Crystal & Symmetry & Functional & Remark & Highest-frequency Γ mode without LO–TO splitting [1/cm] \\
\hline
CuInGaTe₄ & P222 & SevenNet-0 (machine-learned potential) & doubtful: it relaxed to a cell whose proportions differ from the given one's by over 8%; without LO-TO splitting & 185 \\